Task: estimate the r²SCAN result for Ru2TaSn (I4/mmm).
Answer: calculated bandgap 0.00 eV

Task: estimate the G0W0 with spin-orbit coupling result for hexagonal ordered AcAs0.5P0.5 (No. 194).
Answer: calculated bandgap 0.55 eV

Q: What does r2SCAN+rVV10 give for trigonal Li2Rh3Sn intermetallic (No. 164)?
A: The calculated bandgap is 0.00 eV.

Task: estimate the HSE result for triclinic Cr2SnF8 (chromium tin fluoride) (No. 2).
Answer: calculated bandgap 3.64 eV

Q: What does r²SCAN give for PtGaGe (P3m1)?
A: The calculated bandgap is 0.00 eV.

Task: estimate the HSE result for rhombohedral RbInO2 (rubidium indium oxide) (No. 166).
Answer: calculated bandgap 3.62 eV

Q: What does HSE give for trigonal LaTh2SbTe2 (No. 164)?
A: The calculated bandgap is 0.00 eV.

Task: estimate the r²SCAN result for Cs20As4PoS15F8 (Cm).
Answer: calculated bandgap 1.81 eV